DFT results

crystal & space group & method & remark & result \\
\hline
RaSr$_{2}$Se$_{3}$ & P-3m1, no. 164 & r2SCAN+D3(BJ)-ATM & - & hole mass (harmonic mean over directions) 0.553 m_e \\
Al2Cu2S2TeSe & Cm & GAM & - & hole mass (harmonic mean over directions) 0.365 m_e \\
CaCu$_{2}$SiTe$_{4}$ & I-42m, no. 121 & r2SCAN & - & hole mass (harmonic mean over directions) 0.518 m_e \\
MgAl$_{2}$ZrO$_{6}$ & P-3m1, no. 164 & r2SCAN & doubtful & hole mass (harmonic mean over directions) 2.142 m_e \\
Sn$_{3}$S$_{5}$Se & R3, no. 146 & r2SCAN+rVV10 & - & hole mass (harmonic mean over directions) 1.075 m_e \\
CaSnWO6 & P312 & r2SCAN+D3(BJ)-ATM & doubtful & hole mass (harmonic mean over directions) 3.871 m_e \\
In$_{3}$Se$_{2}$SF$_{3}$ & R32, no. 155 & r2SCAN & doubtful & hole mass (harmonic mean over directions) 1.197 m_e \\
ZnHfO$_{3}$ & R-3, no. 148 & OFR2 & doubtful & hole mass (harmonic mean over directions) 1.624 m_e \\
HfSi$_{5}$C$_{6}$ & R3, no. 146 & MS1 & - & hole mass (harmonic mean over directions) 1.098 m_e \\
Lu$_{3}$GaSiGe$_{3}$O$_{14}$ & C2/m, no. 12 & PBEsol & - & hole mass (harmonic mean over directions) 1.611 m_e; shear modulus (Hill average) 107.9 GPa; Young's modulus (Hill average) 278.8 GPa; highest zone-centre vibration of the computed cell 818.4 cm⁻¹; Poisson's ratio (Hill average) 0.292; longitudinal speed of sound in a polycrystal 6.833 km/s \\
PbZnSSe & P3m1, no. 156 & GLLB-SC & - & hole mass (harmonic mean over directions) 0.935 m_e \\
Ba$_{2}$B$_{2}$S$_{5}$ & P1, no. 1 & r2SCAN & - & hole mass (harmonic mean over directions) 1.147 m_e; highest zone-centre vibration of the computed cell 926.5 cm⁻¹ \\